[r2SCAN] hexagonal Zr5Pb3 (space group P63/mcm): lattice parameter along the a axis = 8.622 angstrom, length of lattice vector c = 5.870 angstrom [measured: a = 8.53 Å (Mn5Si3 type)]
[PBEsol] tetragonal AgCuHgSiS4 (space group I-4), (100) face, film thickness 11.0 Å: surface energy σ = 0.6 J/m2
[MVS] rhombohedral LuGaB2O6 (space group R-3), N on the O site (NO), doped with 16.7% nitrogen: net spin magnetic moment per cell = 1 Bohr magnetons, maximum atom-resolved spin moment = 0.590 Bohr magnetons
[PET-OMat-S+D3(BJ) (machine-learned potential)] monoclinic Au4ZnCdSi2Se8 (space group Pm): V/N = 24 Å3/atom
[HSE06] monoclinic ordered SnS0.2Se0.8 (space group C2/m), (100) face, film thickness 12.1 Å: calculated energy gap = 1.2 eV
[BEEF-vdW] orthorhombic Hf2N (space group Pnnm), (001) face, film thickness 6.4 Å: E_vac − E_F = 3.6 eV
[r2SCAN+SOC] monoclinic TaMo10 (space group C2/m), (110) face, film thickness 4.1 Å: E_vac − E_F = 4.0 eV
[PBEsol+DMFT] hexagonal Zr2VFe3 (space group P63/mmc), (10-10) face, film thickness 4.3 Å: largest paramagnetic-state d-shell local moment at long times = 1.761 Bohr magnetons, largest instantaneous d-shell magnetic moment = 2.340 Bohr magnetons, quasi-particle mass in units of the bare band mass = 2.634